Calculated properties

[PET-OMat-S (machine-learned potential)] YRh4Ge2 (P42/mnm, tetragonal), Ru_Rh, 1-in-16 replacement: substitutional energy = 0.57 eV
[r2SCAN] B3Si (C2/m, monoclinic), Hg_B (site 4 of 4), 1-in-48 replacement (remark: doubtful): substitutional energy = 6.20 eV
[r2SCAN+rVV10] Y2GaSi2 (P4/mbm, tetragonal), Zn_Ga, 1-in-6 replacement: substitutional energy = 0.04 eV
[mBEEF] H6PNO4 (I-42d, tetragonal), Si_P, 1-in-4 replacement (remark: doubtful: the cell's symmetry or starting geometry may have kept it from a lower structure): substitutional energy = 0.62 eV
[SCAN+rVV10] TeSeO4 (Cc, monoclinic), Ti_Se, 1-in-4 replacement: substitutional energy = -7.15 eV
[r2SCAN] TiNb6Ga (Amm2), Si substituting for Ga, 1 in 4: substitutional energy = -0.24 eV
[MS-PBEl] L12 TiAl3 (Pm-3m, cubic), Ge_Al, 1-in-24 replacement (remark: doubtful: it includes the strain energy of another functional's geometry): substitutional energy = 0.38 eV
[PBEsol] Ti2VAu (P42/mmc), W substituting for Ti, 1 in 16: substitutional energy = 0.84 eV